Calculated properties

Formula, Symmetry, System, Functional, Remark, Result, measured
orthorhombic nickel germanide, -, "(001) facet, 11.5 Å film", r²SCAN, -, work function 4.55 eV, -
Ta2TiGe2, P4/mbm, -, PET-MAD-S 1.6 (machine-learned potential), -, formation energy per atom -0.46 eV atom⁻¹, -
TiHf3Se8, P2/m, "2D form, 2 layers", rVV10, -, CBM depth below vacuum 5.41 eV, -
Sc3ZnAl3Ge2, P-62m, -, HSE, doubtful: it includes the strain energy of another functional's geometry, formation energy per atom -0.61 eV atom⁻¹, -
NaBaGaF6, P312, "Pb substituting for Na, 1 in 6", GW (G0W0 from r²SCAN), -, computed maximum gap around the Fermi energy 4.559 eV; computed occupied-unoccupied gap 3.573 eV, -
Tl2BaS2, R-3m, -, HSE, -, computed E_gap 2.27 eV, -
InGa2PSb2, Cm, "(010) surface, 4.2 Å film", HSE, -, average nearest-neighbour interatomic distance 2.452 angstrom; film thickness measured between the outermost atomic centers 3.000 angstrom; smallest interatomic separation 2.295 angstrom, -
AuYbSb, -, "(10-10) slab, about 8 Å thick, with Pd for the outermost Au", HSE, -, work function 4.82 eV, -
Sc2HfIn, P4/mmm, -, GGA-PBEsol, -, average DOS within approximately ±0.4 eV of the Fermi level 0.975 states/eV per atom, -
Zr4C2NO, R-3m, -, GGA-PBEsol, -, average DOS within approximately ±0.4 eV of the Fermi level 0.298 states/eV per atom, -
HfZrRu2Co8, P-4m2, -, r²SCAN, -, D_calc 10.18 g/cc; average nearest-neighbour interatomic distance 2.509 angstrom; mean Zr–neighbor distance (16 nearest neighbors) 2.835 angstrom; mean Hf–neighbor distance (16 nearest neighbors) 2.823 angstrom, -
YMg5Ca2, I4/mmm, "(100) facet, 13.3 Å film", MGGAC, doubtful, average DOS within approximately ±0.2 eV of the Fermi level 0.562 states/eV per atom, -
PtIr5Hf2, Pbam, "neutral Ir vacancy (site 1 of 3), 32-atom cell, from the pure elements", PET-MAD-S 1.6 (machine-learned potential), -, formation energy E_f 2.52 eV, -
Ag3Sc2AlO6, C2/m, -, r²SCAN, -, cell volume per atom 12.8 A^3/atom, -
MgNi2Sb, Fm-3m, "(110) surface, 10.8 Å film", r²SCAN+rVV10, -, average DOS within approximately ±0.2 eV of the Fermi level 0.519 states/eV per atom, -
Rb2SnI6 (rubidium hexaiodostannate), P21/c, -, r²SCAN, doubtful, directionally averaged hole effective mass (harmonic mean) 1.731 m_e, -
ZnNa2PH, P21/m, "(100) facet, 17.9 Å film", r²SCAN, -, CBM depth below vacuum 0.80 eV, -
V4O2H7F, P1, -, r²SCAN, -, G_Hill 33.23 GPa; Hill Young's modulus E_H 85.45 GPa; maximum site-projected spin moment 1.536 μ_B; Poisson's ratio ν_H in the Hill approximation 0.286; longitudinal sound speed in the polycrystalline material 5.934 km/s; v_t (polycrystal) 3.251 km/s, -
Nb3B2, P4/mbm, "Mo substituting for Nb (6-fold site), 1 in 18", r²SCAN+SOC, -, average DOS within approximately ±0.4 eV of the Fermi level 0.281 states/eV per atom, -
NiMgO3, Pnma, "(001) facet, 9.7 Å film", GGA-PBEsol, -, work function 5.96 eV, -
CdAg2SiS3Se, Cm, -, GGA-PBEsol, -, cell volume per atom 22.3 A^3/atom, -
Sr2Ag, -, "(101) film, about 10 Å thick, with In for the outermost Sr", HSE, -, work function 3.23 eV, -
Cu4NaS4, P-3m1, "neutral Cu vacancy (4-fold site), 36-atom cell, from the pure elements", r²SCAN, -, formation energy E_f 0.93 eV, -
Sn4Fe, P4/mcc, "(101) facet, 6.4 Å film", GGA-PBEsol, -, net magnetization 0.16 μB per atom, -
Th4PNAs2O2, Pm, -, GGA-PBEsol, -, cell volume per atom 21.1 A^3/atom, -
Sm3InN, Pm-3m, "Tl substituting for In, 1 in 8", GGA-PBEsol, -, lattice constant a 4.913 angstrom; ⟨d⟩ from the doped site to its 12 NNs 3.476 angstrom; per-atom volume change ΔV/V_0 0.022 %, -
Ga2In6As7Sb, Cm, -, r²SCAN0, -, computed maximum gap around the Fermi energy 0.568 eV; computed occupied-unoccupied gap 0.568 eV, -
GaIn5P5As, Cm, "In-site Zn (site 1 of 5), 1 in 15", GGA-PBEsol, -, computed maximum gap around the Fermi energy 0.497 eV; computed occupied-unoccupied gap 0.000 eV, -
Mg2BaSb2, I4/mmm, "neutral Ba vacancy, 45-atom cell, from the pure elements", r²SCAN+D4, doubtful: it includes the strain energy of another functional's geometry, formation energy E_f 4.03 eV, -
AlGa3N4, Cm, "(010) facet, 4.7 Å film", r²SCAN, -, CBM depth below vacuum 3.90 eV, -
rutile tin dioxide, -, "Sn-site Ni, 1 in 8", HSE, doubtful, computed maximum gap around the Fermi energy 1.584 eV, SnO2 (P42/mnm): band gap = 3.6 eV (n-type)
Zn2CdS3, Imm2, -, DD-PBE0, -, computed maximum gap around the Fermi energy 2.930 eV; computed occupied-unoccupied gap 2.930 eV, -